{"compound": "K2MgI4", "space_group": "I4/mmm, tetragonal", "method": "DFT-r2SCAN", "hole mass (harmonic mean over directions) [m_e]": 1.257}
{"compound": "PdAuSiSb", "space_group": "P3m1", "method": "WC", "density of states within about 0.2 eV of the Fermi level [states/eV per atom]": 0.399, "mean Fermi velocity [10⁵ m/s]": 8.539}